DFT (r2SCAN) run on (10-1)-oriented Bi23IrO36 surface in P1 finished: E_surf = 0.43 J/m2
DFT (r2SCAN) run on (103)-oriented Ti4Re3Pd surface in P4/mmm finished: E_surf = 3.01 J/m2
r2SCAN+rVV10 run on (001)-oriented CsYTe4 surface in P4/nbm finished: E_surf = 0.35 J/m2
DFT (r2SCAN) run on (001)-oriented YHf2Ir2 surface in I4/mmm finished: E_surf = 1.57 J/m2
DFT (r2SCAN) run on (10-11)-oriented PdPt3Pb4 surface in P-3m1 finished: E_surf = 0.83 J/m2
DFT (r2SCAN) run on (02-21)-oriented SrPd7ClF15 surface in R3 (remark: may be polar) finished: E_surf = 0.63 J/m2
DFT (r2SCAN) run on LuIr2Ge2 in P4/nmm, (103) surface finished: E_surf = 1.42 J/m2
DFT (r2SCAN) run on MnCo10B3 in Fm-3m, (111) surface finished: E_surf = 2.35 J/m2
DFT (r2SCAN) run on (331)-oriented MgCuAs surface in F-43m finished: E_surf = 0.78 J/m2
r2SCAN+rVV10 run on (2-1-11)-oriented Ba3Pb6Te2Se7 surface in P-31m finished: E_surf = 0.44 J/m2
DFT (r2SCAN) run on (010)-oriented SrLa3Cr2Ru2O12 surface in P1 finished: E_surf = 1.40 J/m2
DFT (r2SCAN) run on ZrIr in Pnma, (210) surface finished: E_surf = 1.76 J/m2
DFT (r2SCAN) run on TaCo5 in Pmmn, (102) surface finished: E_surf = 2.41 J/m2
DFT (r2SCAN) run on (10-17)-oriented ordered Hf0.2Ti0.8N surface in P6_3/mmc finished: E_surf = 2.12 J/m2
DFT (r2SCAN) run on Pd5ZnAl5 in P3m1, (0001) surface finished: E_surf = 1.45 J/m2
r2SCAN+rVV10 run on (001)-oriented cubic perovskite RbPaO3 surface finished: E_surf = 1.06 J/m2